Computed values

Crystal, Space group, Method, Result
tetragonal Sc2BSi2, I4/mmm, PET-OMAD-S (machine-learned potential), lowest optical phonon at the zone centre (negative if imaginary) -54.25 cm⁻¹
hexagonal HfMo3N4, P-6m2, LDA, calculated band gap 0.00 eV